We ran DFT (r2SCAN) on ruthenium monoarsenide (Pnma, No. 62) and found that its magnetization M is 0.00 Bohr magnetons per atom.
When Zn3H2Cl4 (C222, No. 21) is calculated with DFT (r2SCAN), the cell volume per atom is 21.9 Å^3/atom.
When LiZnBN2 (I-4m2) is calculated with DFT (r2SCAN), the cell volume per atom is 12.0 Å^3/atom.
We ran DFT (r2SCAN) on Li8O7B2 (P-1, No. 2) and found that its ρ is 2.03 g/cm^3, its E_compound − E_competing phases is 70 meV/atom and its cohesive energy (E_coh) is 4.91 eV atom⁻¹.
We ran r2SCAN+rVV10 on ordered ZrSe2.5S0.5 (P-1, No. 2) and found that its E_f is -1.28 eV atom⁻¹.
When Tm2Pb2Te3S2 (R-3m, No. 166) is calculated with hybrid DFT (HSE06) (remark: 4f levels left out), the theoretical bandgap energy is 1.66 eV.
When Ni2ScAs (P6_3/mmc, No. 194) is calculated with DFT (r2SCAN), the E_f is -0.69 eV atom⁻¹.
We ran hybrid DFT (HSE06) on Mo3Cs2O10 (C2/c, No. 15) and found that its theoretical bandgap energy is 5.08 eV.
We ran r2SCAN+rVV10 on strontium tellurite (R3c, No. 161) and found that its E_f is -2.09 eV atom⁻¹.
When TcBaSbF (P4/nmm, No. 129) is calculated with DFT (r2SCAN), the E_f is -1.79 eV atom⁻¹.
When FeCa2O3Cl (P4/nmm, No. 129) is calculated with DFT (r2SCAN), the magnetization M is 0.00 Bohr magnetons per atom.
When Pt2KGe2 (I4/mmm, No. 139) is calculated with DFT (r2SCAN), the E_f is -0.48 eV atom⁻¹.
We ran DFT (PBE) on RhLa2I2 (R-3m, No. 166) and found that its ρ is 5.54 g/cm^3, its E_compound − E_competing phases is 0 meV/atom, its cohesive energy (E_coh) is 4.52 eV atom⁻¹ and its electronic DOS g(E_F) is 0.65 per eV per atom.
We ran DFT (PBE) on ErRhGa (Pnma) and found that its cell volume per atom is 18.8 Å^3/atom.
We ran DFT (r2SCAN) on Ag2Na5F8 (Immm, No. 71) and found that its ρ is 3.97 g/cm^3, its cohesive energy (E_coh) is 3.58 eV atom⁻¹ and its electronic DOS g(E_F) is 0.06 per eV per atom.
We ran DFT (r2SCAN) on Cr2GaAsO8 (Imm2, No. 44) and found that its ρ is 5.51 g/cm^3, its E_compound − E_competing phases is 37 meV/atom, its cohesive energy (E_coh) is 4.83 eV atom⁻¹ and its electronic DOS g(E_F) is 0.13 per eV per atom.